First-principles data

compound & space group & case & method & remark & result \\
\hline
rutile GeO2 & P42/mnm & N on O's site, net spin 0 μB at charge +3 and 1 μB at charge +2 & HISS & it has rearranged away from the named sites; one charge is never the lowest (negative U); the same atoms are lower as another defect; a lower electronic state was found; one vibration describes it poorly; such barriers missed their lab check, and real ones can be far lower & classical capture barrier from the configuration-coordinate curves (hole capture at charge +2) 0.49 eV \\
InAl$_{3}$As$_{4}$ & P$\bar{4}$3m, #215 & Mo$_{\mathrm{i}}$ defect, ordered alloy & hybrid DFT (HSE06) & a lower state may be missing; a further charge may be stable; this method missed its lab check & highest stable charge 2 e; lowest stable charge 0.00 e \\
interstitial-type O defect near the boundary of non-crystalline ZrO$_{2}$ on non-crystalline Al$_{2}$O$_{3}$ & - & within amorphous ZrO$_{2}$, 3.2 Å off interface 2, attached to 2 O in charge state q = +2, to 3 Zr in charge state q = -2 & hybrid DFT (HSE06) & one site in one model; a metastable level; the defect moves or rebonds away from this site; its depth differs with its charge; this method missed its lab check & transition level above valence band of amorphous ZrO2 (0/-1) 2.02 eV; transition level below conduction band of amorphous ZrO2 (0/-1) 3.05 eV; transition level above valence band of amorphous Al2O3 (0/-1) 1.63 eV; transition level below conduction band of amorphous Al2O3 (0/-1) 3.81 eV; transition level above valence band of amorphous ZrO2 (-1/-2) 1.58 eV; transition level below conduction band of amorphous ZrO2 (-1/-2) 3.48 eV \\
Si on C's site near the interface of SiO2 on 4H-SiC(1-100) & - & 0.7 Å into the 4H-SiC from interface 1, at a site bonded to 4 Si & hybrid DFT (HSE06) & one site in one model; this method missed its lab check & isotropic Si-29 hyperfine coupling of the atom with the most spin (charge state +3) -96.4 MHz \\
orthorhombic (Pca2_1) Hf$_{0.5}$Zr$_{0.5}$O$_{2}$(001) ferroelectric capacitor with O-terminated IrO$_{2}$(100) electrodes at zero bias & - & 8 cation planes thick, ordered alloy, rutile IrO2 strained to fit the film, abrupt single-domain model, polarization counted from cubic fluorite, with 1/2 O removed and 1/2 F added for each outermost cation at its top interface, polarized away from the top interface, at the interface that the polarization points away from & r2SCAN+rVV10 & not checked against measurements; the film reconstructed here & areal density of contacts from the film's Hf to the electrode's O 6.3 per nm²; shortest length of contacts from the film's Hf to the electrode's O 2.07 Å; mean length of contacts from the film's Hf to the electrode's O 2.30 Å; areal density of contacts from the film's Zr to the electrode's O 5.0 per nm²; shortest length of contacts from the film's Zr to the electrode's O 2.12 Å; mean length of contacts from the film's Zr to the electrode's O 2.26 Å \\
diamond-cubic Ge & Fd-3m & S on Ge's site next to interstitial O, at the measured lattice, charge +1, Cs symmetry, local vibrational mode: the 2nd highest of 3 & RPBE & the cell may be too small & harmonic wavenumber (64-site cell, one k-point) 435 cm-1 \\
rock salt titanium(III) nitride & - & titanium vacancy defect next to vanadium on the titanium site, ground-state configuration along the migration path & RPBE & not checked against measurements & local moment on the solute 0.9 μB; change in the total moment from the defect 0.8 μB \\
reaction in water with H$_{2}$O$_{2}$ and Sn(OH)(CH$_{3}$)$_{2}$(OSn(OH)$_{2}$(CH$_{3}$)) as reactants and Sn(OH)(CH$_{3}$)$_{2}$(OOH) and Sn(OH)$_{3}$(CH$_{3}$) as products & - & 1 M undissociated species in pure water, implicit solvent only & ωB97M-V/SMD//B3LYP-D4 & checked against only a few measurements & Gibbs energy of reaction at 25 °C -0.1 kJ/mol; electronic energy of reaction 18.4 kJ/mol \\
amorphous ternary oxide containing gallium and zinc in a mole ratio of 1 to 2 & - & O atom (neighbours Ga at 1.81 Å (which has 4 O), Zn at 1.94 Å (4 O), Zn at 2.02 Å (4 O), Zn at 2.21 Å (4 O)), sample 4, generated by quenching, no defect introduced, smeared by 1 eV, energy axis anchored to the peak position measured for ZnO & r2SCAN with a full core hole & not checked against measurements; a learned potential made the glass & peak cross-section of the O K-edge absorption (1st of 3 peaks) 1.05 Mb; peak cross-section of the O K-edge absorption (2nd of 3 peaks) 0.97 Mb; peak cross-section of the O K-edge absorption (3rd of 3 peaks) 0.65 Mb \\
α-Al2O3 & R-3c & Hf on Al's site next to interstitial H, net spin 1 μB at charge +1 and 0 μB at charge 0 & DFT (r2SCAN) & one charge is never the lowest (negative U); such energies were too low in their lab check & vertical emission energy if radiative (electron capture at charge +1) 3.03 eV; vertical photoionization energy (electron release from charge 0) 6.33 eV; vertical emission energy if radiative (hole capture at charge 0) 0.82 eV; vertical photoionization energy (hole release from charge +1) 4.13 eV \\
Pd$_{2}$Al$_{3}$ & P$\bar{3}$m1, #164 & free-standing 0.63 nm thick (11-20) film, number of atomic layers N = 3 & RPBE on rescaled r2SCAN geometries & not checked against measurements & excess energy over the bulk crystal (0 K) 0.380 eV/atom; excess energy per nominal surface area (0 K) 1.18 J/m² \\
a-In–Ga–Zn–O with cation ratio In:Ga:Zn = 3:2:1 & - & O atom (bonded to 3 In and 1 Zn; 3.43 Å from the defect) at interstitial H (charge -1; as a hydroxyl; nearest metals Ga at 2.3 Å, In at 2.5 Å, Ga at 2.5 Å, In at 2.6 Å and In at 2.9 Å) & DFT (r2SCAN) & not checked against measurements; a learned potential made the glass; metals trap two of the electrons, and in HSE06 such forms are almost never as stable as charge +1; includes a lasting rearrangement of the glass; without the cell's charged background, about 0.2 eV higher per unit of positive charge; with the core hole its sign may differ & initial-state O 1s binding-energy shift (relative to its element's mean in the defect-free film) -0.67 eV; initial-state O 1s binding-energy shift (relative to the same atom without the defect) 0.07 eV \\
reaction Co(acac)2(g) + CH3CH2OH(g) → Co(s) + CH3CHO(g) + 4 C2H4(g) + 2 CO2(g) & - & acac: acetylacetonate & ωB97M-V with measured sublimation enthalpies & this method missed its lab check & reaction enthalpy at 298 K 2.71 eV \\
CoSi (cobalt monosilicide) & P2$_{1}$3, #198 & diffusion of interstitial helium & RPBE on rescaled r2SCAN geometries & not checked against measurements & migration barrier for diffusion in three dimensions (without zero-point energy) 0.24 eV; migration barrier for diffusion in three dimensions (with zero-point energy from r2SCAN) 0.21 eV \\
wurtzite GaN & P63mc & Sc on Ga's site next to interstitial N, charge +1, spin 1, about Cs symmetry, nucleus: Ga with 4 N at 1.92 to 1.96 Å, 4.51 Å from the atom with the most spin, mean of 2 alike & hybrid DFT (HSE06) & - & quadrupole coupling eQVzz/h of ⁶⁹Ga -6.93 MHz; field-gradient asymmetry η 0.35; net spin on the atom (in its Voronoi cell) 0.003 electrons; net s spin on the atom (in its PAW sphere) 0.001 electrons; net p spin on the atom (in its PAW sphere) 0.002 electrons; net d spin on the atom (in its PAW sphere) 0.001 electrons \\
amorphous Ga-Zn oxide (Ga:Zn = 1:5) & - & O atom (of a hydroxyl; neighbours Zn at 1.92 Å (which has 4 O), Zn at 1.95 Å (4 O); H at 0.991 Å; 0.99 Å from the defect) at interstitial H (charge +1; as a hydroxyl; nearest metals Zn at 2.5 Å, Zn at 2.5 Å, Zn at 2.6 Å, Zn at 2.8 Å and Zn at 2.9 Å), 1 eV broadening, energy scale calibrated to ZnO's measured peak & r2SCAN with a full core hole & such values missed their lab check; a learned potential made the glass; includes a lasting rearrangement of the glass & onset of the O K-edge absorption (where the cross-section reaches 0.25 Mb) 533.34 eV; centroid of the O K-edge absorption (over 528 to 548 eV) 539.50 eV; peak energy of the O K-edge absorption (1st of 2 peaks) 535.1 eV; peak energy of the O K-edge absorption (2nd of 2 peaks) 538.6 eV \\